Simulation summary

Si(100)-(2×1), with one H on each dimer atom, after adding 5.1 HF per nm², one impact of a neutral 25 eV Ar atom, normal incidence, aimed 0.1 Å from the highest Si atom, on a line passing 1.17 Å from H 1.0 Å above the top and 1.29 Å from H 0.5 Å above the top, slab at 0 K, at the moment of greatest force on the projectile by r²SCAN molecular dynamics (remark: one trajectory, not a mean) => total force on the impinging particle 34.2 eV/Å, distance r from the incident particle to the nearest Si atom 1.55 angstrom, signed depth of the projectile from the uppermost host atom (positive downward) -1.30 angstrom, kinetic energy of the projectile 7.34 eV